First-principles data

DFT-LDA predicts that Ag4Cu (100) (space group Cmcm, No. 63) (4.0 Å slab) (remark: doubtful: it includes the strain energy of another functional's geometry) has a surface energy of 1.56 J/m2.
DFT (PBEsol) predicts that FePd2Cu (space group P4/mmm, No. 123) has a lattice constant a of 2.720 Å and a lattice constant c of 7.092 Å.